## MoTeS4 [P2/m], +3% biaxial strain in the (100) plane, other dimensions held
r2SCAN+rVV10 results
DOS within ~0.2 eV of E<sub>F</sub>: 0.186 states/eV per atom
spin polarisation near the Fermi level: 99.92 %
highest spin moment of any atom: 1.777 Bohr magnetons
total energy per atom referenced to zero strain: 20.86 meV/atom
average in-plane normal stress (+ tensile, − compressive): 4.628 GPa

## VRh intermetallic [#65], -0.8% uniaxial strain along [001]
r2SCAN results
DOS within ~0.2 eV of E<sub>F</sub>: 0.621 states/eV per atom
avg. Fermi velocity v<sub>F</sub>: 3.097 10⁵ m/s
total energy per atom referenced to zero strain: 0.995 meV/atom
σ<sub>uniaxial</sub> (tensile > 0): -2.660 GPa

## Ga<sub>3</sub>NAs<sub>2</sub> [#156], +1.2% biaxial strain in the (10-10) plane
rev-vdW-DF2 results
DOS within ~0.2 eV of E<sub>F</sub>: 0.097 states/eV per atom

## ZrNbCO [#123], on the lattice of ZrNbCN
SCAN+rVV10 results
DOS within ~0.2 eV of E<sub>F</sub>: 0.373 states/eV per atom
avg. Fermi velocity v<sub>F</sub>: 7.758 10⁵ m/s

## Rh<sub>2</sub>PtNiAl<sub>4</sub> intermetallic [#166], +1.5% shear strain between [1-100] and [0001]
r2SCAN results
DOS within ~0.2 eV of E<sub>F</sub>: 0.548 states/eV per atom
total energy per atom referenced to zero strain: 0.093 meV/atom
shear stress τ: 0.148 GPa

## YAu [Cmcm]
r2SCAN+SOC results
DOS within ~0.2 eV of E<sub>F</sub>: 0.659 states/eV per atom
avg. Fermi velocity v<sub>F</sub>: 3.554 10⁵ m/s

## Pt<sub>2</sub>PdZn<sub>4</sub> intermetallic [#139]
LDA results
DOS within ~0.2 eV of E<sub>F</sub>: 0.258 states/eV per atom

## InAl2NSb2 [Cm]
r2SCAN-L results
DOS within ~0.2 eV of E<sub>F</sub>: 0.265 states/eV per atom

## Ta<sub>2</sub>Pd<sub>3</sub>Ag intermetallic [#99]
rev-vdW-DF2 results
DOS within ~0.2 eV of E<sub>F</sub>: 0.571 states/eV per atom

## ScHfZnGa intermetallic [#99]
HISS results
DOS within ~0.2 eV of E<sub>F</sub>: 0.258 states/eV per atom
avg. Fermi velocity v<sub>F</sub>: 3.728 10⁵ m/s

## Ta<sub>2</sub>TiSi<sub>2</sub>C<sub>5</sub> [#156], -1.5% biaxial strain in the (11-20) plane
rMS-RPBEl results
DOS within ~0.2 eV of E<sub>F</sub>: 0.280 states/eV per atom

## SnPbGe3Si3 [Pm]
r2SCAN results
DOS within ~0.2 eV of E<sub>F</sub>: 0.034 states/eV per atom

## aluminum tin sulfide (AlSnS<sub>2</sub>) [#166]
r2SCAN results
DOS within ~0.2 eV of E<sub>F</sub>: 0.161 states/eV per atom
avg. Fermi velocity v<sub>F</sub>: 9.424 10⁵ m/s
direction-averaged Drude plasma frequency: 4.486 eV
bare in-plane plasma frequency ω<sub>p</sub>,ab: 5.072 eV
c-axis Drude plasma frequency: 2.988 eV
ρ<sub>0λ</sub> averaged over transport directions: 25.16 10⁻¹⁶ Ω m²

## AgTeF6 [Fm-3m], +1.6% biaxial strain in the (111) plane
PBEsol+D3 results
DOS within ~0.2 eV of E<sub>F</sub>: 0.170 states/eV per atom

## MoCu6Al [P4/mmm]
HISS results
DOS within ~0.2 eV of E<sub>F</sub>: 0.210 states/eV per atom

## Zr<sub>5</sub>Li intermetallic [#123]
r2SCAN results
DOS within ~0.2 eV of E<sub>F</sub>: 1.099 states/eV per atom
direction-averaged Drude plasma frequency: 3.949 eV
bare in-plane plasma frequency ω<sub>p</sub>,ab: 4.418 eV
ρ<sub>0λ</sub> averaged over transport directions: 11.95 10⁻¹⁶ Ω m²
basal-plane resistivity scaling figure of merit (ρ<sub>0λ</sub>): 9.299 10⁻¹⁶ Ω m²
c-axis resistivity–mean free path product: 27.74 10⁻¹⁶ Ω m²

## bismuth telluride (BiTe) [#225], on the lattice of InTe
r2SCAN+SOC results
DOS within ~0.2 eV of E<sub>F</sub>: 0.455 states/eV per atom
avg. Fermi velocity v<sub>F</sub>: 12.02 10⁵ m/s

## Ti<sub>5</sub>Co intermetallic [#123]
r2SCAN+rVV10 results
remark: doubtful: the cells may be in different spin or electronic states, so their differences needn't come from the stated change
DOS within ~0.2 eV of E<sub>F</sub>: 1.115 states/eV per atom

## LaCo2Ge2 [I4/mmm], on the lattice of LaAu2Ge2
HSE06 results
DOS within ~0.2 eV of E<sub>F</sub>: 0.347 states/eV per atom
spin polarisation near the Fermi level: 9.82 %
highest spin moment of any atom: 1.833 Bohr magnetons

## AlNiCu<sub>2</sub> intermetallic [#25]
optPBE-vdW results
DOS within ~0.2 eV of E<sub>F</sub>: 0.400 states/eV per atom
avg. Fermi velocity v<sub>F</sub>: 6.137 10⁵ m/s

## Sc3CuO [Pm-3m]
r2SCAN results
DOS within ~0.2 eV of E<sub>F</sub>: 0.968 states/eV per atom
direction-averaged Drude plasma frequency: 1.901 eV
ρ<sub>0λ</sub> averaged over transport directions: 27.77 10⁻¹⁶ Ω m²

## PtSi2 [Fm-3m]
r2SCAN results
DOS within ~0.2 eV of E<sub>F</sub>: 0.256 states/eV per atom
avg. Fermi velocity v<sub>F</sub>: 7.129 10⁵ m/s

## calcium platinum silver germanide (CaPtAgGe<sub>2</sub>) [#119]
PBEsol+SOC results
DOS within ~0.2 eV of E<sub>F</sub>: 0.462 states/eV per atom

## CaLa intermetallic [#164]
r2SCAN-L results
DOS within ~0.2 eV of E<sub>F</sub>: 1.562 states/eV per atom
avg. Fermi velocity v<sub>F</sub>: 2.319 10⁵ m/s